According to DFT-PBEsol, a neutral As-on-Pd antisite in Ba2Pd6GeAs (R-3m) (30-atom cell) has a density of states within about 0.4 eV of the Fermi energy of 0.402 states/eV per atom.

Measurements on Fe3Si (D0_3 (AlFe3 type), Fm-3m) find a saturation moment per atom of 1.21 μB (6.5 K). At the vdW-DF-C09 level, hexagonal Fe3Si (P63/mmc, no. 194) shows a magnetization M of 1.1 μB per atom.